orthorhombic ordered Ge₀.₆Si₀.₄ in Imm2, no. 44, substitutional P impurity at the Si site (site 2 of 4), 1 in 20 by r2SCAN -> lattice parameter along the a axis 3.935 angstrom, unit-cell parameter b 3.936 angstrom, lattice parameter c 27.84 angstrom, doped-site bond distance d_avg, averaged over the 4 nearest neighbours 2.411 angstrom, volume change per atom -0.286 %
orthorhombic GaCrMgS₄ in Imma, no. 74, substitutional Sb impurity at the S site (next to 1 Cr, 2 Ga and 1 Mg), 1 in 16 by r2SCAN -> lattice parameter along the a axis 7.214 angstrom, unit-cell parameter b 7.256 angstrom, lattice parameter c 10.52 angstrom, doped-site bond distance d_avg, averaged over the 4 nearest neighbours 2.689 angstrom, volume change per atom 2.579 %
tetragonal AlCo₄Fe₃ in P4/mmm, no. 123, substitutional Sn impurity at the Al site, 1 in 4 by r2SCAN -> lattice parameter along the a axis 4.039 angstrom, lattice parameter c 5.728 angstrom, doped-site bond distance d_avg, averaged over the 8 nearest neighbours 2.549 angstrom, volume change per atom 2.135 %
Zr₂Gd₂O₇ pyrochlore, substitutional S impurity at the O site (next to 2 Zr), 1 in 28 by PBEsol -> lattice parameter along the a axis 10.65 angstrom, doped-site bond distance d_avg, averaged over the 2 nearest neighbours 2.478 angstrom, volume change per atom 4.127 %
rhombohedral Pd₃Pt₅ in R-3m, no. 166 by PBEsol -> lattice parameter along the a axis 5.506 angstrom, lattice parameter c 13.53 angstrom
monoclinic Zn₂Sr₂As₃ in C2/m, no. 12, substitutional Hg impurity at the Zn site (site 1 of 2), 1 in 12 by r2SCAN -> lattice parameter along the a axis 16.33 angstrom, unit-cell parameter b 4.304 angstrom, lattice parameter c 12.00 angstrom, doped-site bond distance d_avg, averaged over the 4 nearest neighbours 2.736 angstrom, volume change per atom 0.915 %
trigonal IrAg₂F₆ in P-31m, no. 162, substitutional Hg impurity at the Ag site, 1 in 6 by r2SCAN -> lattice parameter along the a axis 5.561 angstrom, lattice parameter c 4.861 angstrom, doped-site bond distance d_avg, averaged over the 6 nearest neighbours 2.340 angstrom, volume change per atom -1.589 %
C14 Fe₂Hf by PBEsol -> lattice parameter along the a axis 4.861 angstrom, lattice parameter c 7.922 angstrom; vs observed: a = 4.978, c = 8.137 Å (MgZn2 type (C14))